Computed values

## gaseous Rh(O2CH)⁻, quartet, anion of: (formato)rhodium
PBE0-D3(BJ)//ωB97X-D3(BJ) results
remark: the doublet is spin-contaminated, so the true gap may differ much; a ground state's spin is unsure
relative electronic energy of the doublet state (quartet = 0): 0.10 eV

## one Pd adatom on free-standing 1L 1H-MoS2 with one substitutional Nb (Nb_Mo)
rev-vdW-DF2 on r2SCAN+rVV10 geometries results
remark: the same calculation in r2SCAN+rVV10 missed its lab check
maximum binding energy over all sites, relative to the free atom (positive = bound): 2.73 eV
relative energy of the permeation transition state (reference: isolated atom): 2.33 eV
lowest-energy-site energy with respect to an adatom on the pristine monolayer: -0.38 eV
saddle-point energy for permeation through the sheet, relative to an adatom on the pristine sheet: 4.68 eV

## phosphosilicate glass (PSG) with P:Si = 1:8 (Si32P4O74 model), one He atom, closest guest–host pair He···O at 2.33 Å, in one cell's bottleneck, bounded by a ring of 12 Si, 1 P and 13 O and centred 2.22 Å from the nearest atom of the glass without the guest
PBE0-D3(BJ) on r2SCAN+rVV10 geometries results
remark: not checked against measurements; the glass is a bond-switching model
gas permeation barrier, taken as the maximum insertion energy along the easiest path through the glass with respect to the free gas: 0.18 eV
bottleneck energy of the easiest diffusion path through the glass, relative to the most stable site: 0.23 eV

## layer of NH adsorbed on the silicon/titanium-terminated (131) face of TiSi2 in the C54 structure (indexed with a < b < c), surface cell area 1.11 nm²
r2SCAN+rVV10//rev-vdW-DF2 results
remark: not checked against measurements; the surface itself rearranges
ΔEf per adsorbate at 10.9 nm^-2 vs. NH3(g) and H2(g), mean: -0.69 eV
ΔEf per adsorbate at 12.7 nm^-2 vs. NH3(g) and H2(g), mean: -0.62 eV
ΔEf per adsorbate at 14.5 nm^-2 vs. NH3(g) and H2(g), mean: -0.53 eV
ΔEf per adsorbate at 16.3 nm^-2 vs. NH3(g) and H2(g), mean: -0.46 eV

## Si-I, Sb–Cl complex (Sb_Si–Cl_i), total magnetization (μB): 1 for q = +1, 0 for q = 0, metastable minimum for q = 0
DFT-r2SCAN results
remark: one charge is never the lowest (negative U); the pair isn't bound at some charges; such energies were too low in their lab check
vertical photoionization energy for electron emission from charge state 0: 0.49 eV
vertical transition energy for radiative hole capture, initial charge state 0: 0.29 eV

## adsorbed CHCHCHCHC on silicon-terminated MoSi2(10-11) (hexagonal polymorph)
RPBE//rev-vdW-DF2 results
remark: the same calculation in rev-vdW-DF2 missed its lab check
energy of formation from CH4(g) and H2(g): 6.52 eV

## non-crystalline SiO2 carrying 4.1 Si-CH3 terminations per nm² of surface, C atom (in a molecule with no bond to the surface; bonded to 3 H and C) of intact adsorbed BuPO3H2, adsorbed at an areal density of 0.69/nm²
HSE06 ΔSCF on r2SCAN+rVV10 geometries results
remark: its lab check passed, but had no case like this; one small patch, and a learned potential made the glass
C 1s binding energy (referenced to the vacuum level of the adsorbate-free surface, calibrated to one measured line): 289.62 eV

## wurtzite ZnO (P63mc), H on O's site, charge +1, no free-carrier scattering, 1e20 defects/cm³, 300 K, relaxation-time approximation
HSE06 (partly with r2SCAN force constants) + T-matrix and Boltzmann transport results
remark: the same calculation in r2SCAN missed its lab check on dopants that give free carriers; the defect's scattering is probably a little low; rough, as an atom is too loosely held to be harmonic
frequency below which phonons carry 50% of the heat: 2.4 THz
MFP below which phonons contribute 50% of the lattice thermal conductivity: 40 nm

## gas-phase reaction between Al(CH3)2Cl and SiH3 yielding Al(CH3)2 and SiH3Cl by abstraction
PW6B95-D3(BJ) on a saddle from the learned potential OrbMol-v2 results
remark: not checked against measurements; DFT didn't confirm this saddle
doublet transition-state energy without ZPE, relative to the free reactants: 27.8 kJ mol⁻¹

## Al2Y (Fd-3m), interstitial N
r2SCAN + defect scattering theory results
remark: not checked against measurements
dρ_0/dc (c → 0): 32.1 μΩ cm per at.%

## amorphous In-Zn-O with In:Zn = 1:3, O atom (neighbours Zn at 1.96 Å (which has 4 O), Zn at 1.98 Å (4 O), In at 2.06 Å (5 O), Zn at 2.34 Å (5 O)), quenched, defect-free, sample ID 4
DFT-r2SCAN results
remark: not checked against measurements; a learned potential made the glass
initial-state O 1s core-level binding energy shift relative to the O average in the defect-free film: 0.02 eV

## interstitial F at the Σ5 (210)[001] symmetric tilt grain boundary in CsCl-type RuAl, 0.84 solute atoms per nm²
r2SCAN + Landauer transport results
remark: this method missed its lab check on pure metals' clean boundaries; may not be converged; the boundary changed form in its last relaxation
additional specific resistance due to the solute: 0.060 fΩ m²
area-specific resistance: 1.87 fΩ m²
1 − T̄ (T̄ = mean electron transmission probability): 71.4 %
area-normalised Landauer conductance, G/A: 0.3821 ×10¹⁵ S/m²

## bare monoclinic ZrO2(-111), Mo atom (bonded to 6 C) of intact adsorbed Mo(CO)6, coverage 0.75 per nm²
HSE06 ΔSCF on r2SCAN+rVV10 geometries results
remark: not checked against measurements; less sure for a transition metal in a compound
core-level Mo 3d5/2 binding-energy shift (relative to Mo bonded to 6 C in gaseous hexacarbonylmolybdenum): -1.64 eV

## amorphous InGaZnO4 (cooled at 270 K/ps), In atom (neighbours O at 2.10, 2.10, 2.13 and 2.14 Å; H at 2.06 Å; nearest metal Zn at 3.05 Å; 2.06 Å from the defect) at interstitial H (charge 0; as H on metal; nearest metals Zn at 1.8 Å, In at 2.1 Å, In at 2.7 Å, Ga at 3.2 Å and In at 3.5 Å)
DFT-r2SCAN results
remark: a learned potential made the glass; the structure isn't a minimum in HSE06; this method's Ga and In couplings were 30 to 70% too small in two measured radicals; the isotropic part lacks core polarization; this form is never the stable one in HSE06
¹¹⁵In hyperfine tensor average (Axx + Ayy + Azz)/3: -265 MHz
A_min(¹¹⁵In) (hyperfine principal value of smallest magnitude): -230 MHz
second-strongest principal hyperfine coupling to the indium-115 nucleus: -278 MHz
largest-magnitude principal value of the ¹¹⁵In hyperfine tensor: -286 MHz

## a-Al2O3 (7.2 OH/nm²), surface O atom (bonded to H and 2 Al; donating an H bond to O; 2.5 Å below the adsorbate-free surface's top heavy atom) beside intact adsorbed SiF2, adsorbed at an areal density of 0.90/nm²
r2SCAN+rVV10 results
remark: one small patch, and a learned potential made the glass; the surface is metastable, as it has a lower form; a bond of the surface opens
oxygen–hydrogen bond length: 1.01 Å
shortest O–Al bond length: 1.79 Å
largest bond length d(O–Al): 1.80 Å
H···O hydrogen-bond length (as donor): 1.65 Å

## ε-ZrH2 (I4/mmm), r2SCAN structure
r2SCAN + spin-orbit coupling results
ballistic-limit conductance per cross-sectional area, current crossing the (001) plane: 0.390 ×10¹⁵ S/m²
ballistic-limit conductance per cross-sectional area, current crossing the (100) plane: 0.377 ×10¹⁵ S/m²
ballistic-limit conductance per cross-sectional area, current crossing the (110) plane: 0.360 ×10¹⁵ S/m²
ballistic-limit conductance per cross-sectional area, current crossing the (101) plane: 0.382 ×10¹⁵ S/m²
ballistic-limit conductance per cross-sectional area, current crossing the (111) plane: 0.376 ×10¹⁵ S/m²

## aqueous-phase scission of the Si-C linkage by HF in the SiF3-CH3 cluster representing a low-κ SiCOH dielectric, no further explicit waters, etchant at 1 mol/L, direct path with no adduct
ωB97M-V/SMD//B3LYP-D4 results
remark: this method missed its lab check
relative Gibbs energy of the pre-reactive complex (25 °C, separated reactants as zero): 21.3 kJ mol⁻¹
Gibbs energy of the transition state relative to the separated reactants (Si-F forms, Si-C breaks and H transfer, 25 °C): 168.4 kJ/mol
product-complex free energy at 25 °C, referenced to the free reactants: -71.5 kJ mol⁻¹

## Ti5 adsorbed on single-layer 1T-HfS2, lowest-energy 2D structure, lying flat
r2SCAN+rVV10 results
r_min(Ti-Ti) within the cluster: 2.97 Å
shortest distance to a surface S atom: 2.25 Å
Bader net charge on the supported cluster (positive = electron-deficient): 5.22 e
total Hirshfeld spin moment of the cluster: 3.6 μB
cluster adhesion energy referenced to the unrelaxed gas-phase cluster in its supported shape (positive means bound): 13.91 eV

## HI adsorbed on the Si-terminated TiSi(210) surface (b < c < a)
detailed balance with unit sticking on rev-vdW-DF2 results
remark: this method missed its lab check on binding energies
log10 of the rate constant for desorption in s⁻¹ at 200 °C: 8.3
log10 of the rate constant for desorption in s⁻¹ at 300 °C: 9.4
log10 of the rate constant for desorption in s⁻¹ at 400 °C: 10.1

## indium-doped ZrO2 in the polar Pca2_1 phase, In on 12.5% of cation sites with compensating V_O on 3.12% of O sites, σ = 0, Zr28In4O62 SQS (one configuration), homogeneous P reversal through Pbcm, O anions traversing the metal planes
HSE06 on r2SCAN+rVV10 geometries results
calculated bandgap (at the transition state): 4.73 eV

## clean AlN(10-10) slab, surface N atom (bonded to 4 Al; 0.1 Å below the adsorbate-free surface's top heavy atom) beside reacted NF3 (split into N (on N) and 3 × F (on Al)), adsorbed at an areal density of 1.08/nm²
r2SCAN on r2SCAN+rVV10 geometries results
remark: other products may be lower
Bader charge on N in the ground state: -2.39 e
atoms-in-molecules (AIM) charge on N with the core vacancy present and its charge counted: -1.75 e

## orthorhombic ZrSi (Cmcm, orthorhombic), Si_Zr-V_Zr pair
DFT-r2SCAN results
remark: not checked against measurements; a lower path may exist
migration volume ΔVm along [010]: 7.5 Å³
harmonic transition state theory (hTST) attempt frequency for jumps along b: 5.7 THz
modulus of the imaginary phonon frequency at the saddle-point configuration, jump along [010]: 2.0 THz

## 4H-SiC, W interstitial, 4H structure with 1e20 cm⁻³ charge-neutral defects, mean over crystal directions
PBEsol (partly with r2SCAN force constants) + T-matrix and Boltzmann transport results
remark: the same calculation in r2SCAN missed its lab check; from a small supercell, whose images affect the defect strongly; the force constants are rough
lattice thermal conductivity κL at 200 K: 136 W m⁻¹ K⁻¹
lattice thermal conductivity κL at 400 K: 77.6 W m⁻¹ K⁻¹
lattice thermal conductivity κL at 600 K: 58.6 W m⁻¹ K⁻¹

## clean Si(001)-2×1, with one As atom just under the site, reaction AsH3(g) → AsH2* + H* (dissociative adsorption) at the two atoms of one dimer (bare Si and bare Si), 2.36 nm² cell
transition-state theory on RPBE//r2SCAN+rVV10 results
remark: r2SCAN+rVV10 missed its lab check on barriers; its electronic state is in doubt
common logarithm of the rate constant in s⁻¹ for the adsorbed reactant to cross the barrier at 400 °C: 8.7
common logarithm of the rate constant in s⁻¹ for the adsorbed reactant to cross the barrier at 600 °C: 9.7
common logarithm of the rate constant in s⁻¹ for the adsorbed reactant to cross the barrier at 800 °C: 10.3